Relaxed structures from a DFT study of Ge on Al's site next to O on N's site in AlN (P63mc)

They can include metastable forms, forms that only their symmetry keeps from distorting, and reference structures, such as a clean host or a free molecule. Many lattices were held, and may come from another functional. Learned potentials proposed many of the starting structures, and made any amorphous part.

A supercell with the defect (79 Al, 1 Ge, 79 N and 1 O atoms, charge -1, net moment 1 μB), relaxed in HSE06:
160
Lattice="-12.4285 0 0 6.2142 -5.3817 9.9579 -1.5536 13.4542 0" pbc="T T T"
Al -12.452 1.823 0.005
Al -10.88 4.466 -0.001
Al -9.315 7.148 0.013
Al -1.485 9.909 0.011
Al -6.181 12.568 0.011
Al -3.104 12.589 0.015
Ge -12.255 12.321 0.168
N -7.793 -0.926 1.87
N -4.664 -0.893 1.911
N -1.572 -0.89 1.918
N -9.337 1.785 1.906
N -6.23 1.776 1.889
N -3.118 1.796 1.901
N -0.026 1.814 1.917
N -10.881 4.48 1.906
N -7.77 4.477 1.899
N -4.667 4.48 1.898
N -1.561 4.493 1.895
N -9.313 7.152 1.914
N -6.21 7.172 1.899
N -3.106 7.177 1.899
N 0.008 7.179 1.892
N -10.851 9.851 1.921
N -7.761 9.858 1.9
N -4.66 9.872 1.9
N -1.549 9.872 1.917
N -10.952 -0.872 2.11
Al -10.904 0.932 2.523
Al -7.79 0.876 2.472
Al -4.669 0.897 2.489
Al -1.564 0.903 2.503
Al -9.325 3.581 2.485
Al -6.225 3.572 2.472
Al -3.106 3.588 2.479
Al -0.012 3.6 2.497
Al -10.873 6.274 2.491
Al -7.759 6.268 2.491
Al -4.659 6.277 2.481
Al -1.545 6.284 2.475
Al -9.309 8.954 2.485
Al -6.21 8.968 2.483
Al -3.104 8.977 2.474
Al 0.01 8.974 2.49
Al -10.901 11.646 2.508
Al -7.777 11.654 2.472
Al -4.672 11.664 2.497
Al -1.605 11.651 2.552
N -9.323 -1.799 4.409
N -6.221 -1.794 4.378
N -3.117 -1.792 4.394
N -0.031 -1.802 4.441
N -7.778 0.886 4.379
N -4.663 0.896 4.389
N -1.559 0.898 4.405
N 1.545 0.924 4.427
N -9.32 3.592 4.39
N -6.226 3.572 4.367
N -3.097 3.581 4.372
N -0.004 3.597 4.402
N -7.753 6.277 4.392
N -4.65 6.272 4.384
N -1.536 6.276 4.369
N 1.56 6.277 4.393
N -9.316 8.961 4.387
N -6.211 8.965 4.385
N -3.106 8.981 4.368
N 0.001 8.968 4.394
Al -4.662 4.456 4.933
Al -3.081 7.188 4.93
Al -7.772 -0.903 4.983
Al -4.67 -0.901 4.979
Al -1.573 -0.895 5.005
Al 1.542 -0.891 4.966
Al -9.32 1.8 4.987
Al -6.223 1.781 4.967
Al -3.112 1.796 4.988
Al -0.011 1.805 4.998
Al -7.765 4.485 4.977
Al -1.56 4.491 4.987
Al 1.556 4.486 4.987
Al -9.311 7.173 4.979
Al -6.202 7.175 4.982
Al 0.008 7.173 4.982
Al -7.768 9.864 4.971
Al -4.661 9.866 4.975
Al -1.555 9.859 4.989
Al 1.56 9.859 4.981
N -4.666 4.433 6.803
N -3.053 7.208 6.8
N -6.22 -3.59 6.858
N -3.103 -3.589 6.864
N 0.009 -3.587 6.884
N 3.109 -3.589 6.881
N -7.77 -0.898 6.881
N -4.664 -0.906 6.88
N -1.564 -0.896 6.898
N 1.551 -0.89 6.878
N -6.217 1.776 6.863
N -3.109 1.792 6.885
N -0.007 1.801 6.895
N 3.114 1.804 6.888
N -7.759 4.494 6.876
N -1.561 4.488 6.89
N 1.561 4.488 6.888
N -9.303 7.179 6.875
N -6.164 7.16 6.894
N 0.016 7.173 6.879
Al -4.567 6.235 7.313
Al -6.21 3.574 7.441
Al -3.105 8.972 7.444
Al -6.217 -1.803 7.476
Al -3.115 -1.807 7.484
Al -0.001 -1.792 7.464
Al 3.103 -1.792 7.463
Al -7.767 0.895 7.471
Al -4.66 0.889 7.47
Al -1.559 0.898 7.482
Al 1.555 0.905 7.466
Al -3.118 3.591 7.505
Al 0 3.597 7.478
Al 3.123 3.601 7.484
Al -7.742 6.295 7.484
Al -1.547 6.285 7.49
Al 1.572 6.286 7.476
Al -6.215 8.975 7.494
Al 0.006 8.966 7.47
Al 3.113 8.973 7.472
O -3.978 5.899 8.949
N -1.559 -4.501 9.341
N -4.725 -4.341 9.33
N -6.197 3.562 9.327
N 1.557 -4.477 9.37
N 4.64 -4.461 9.373
N -6.244 -1.76 9.372
N -3.101 -1.803 9.381
N 0.001 -1.8 9.369
N 3.098 -1.782 9.366
N -4.655 0.876 9.37
N -1.541 0.882 9.378
N 1.56 0.905 9.37
N 4.658 0.909 9.369
N -3.094 3.526 9.403
N 0.017 3.591 9.374
N 3.138 3.611 9.383
N -7.808 6.317 9.37
N -1.472 6.292 9.388
N 1.576 6.293 9.374
Al -0.01 -3.601 9.942
Al -6.201 1.791 9.945
Al -1.555 4.483 9.95
Al -3.098 7.155 9.913
Al -3.145 -3.633 9.952
Al 3.098 -3.574 9.957
Al -1.555 -0.91 9.955
Al 1.548 -0.892 9.952
Al 4.647 -0.879 9.954
Al 0.003 1.797 9.955
Al 3.115 1.814 9.953
Al -4.683 4.528 9.952
Al 1.572 4.499 9.956
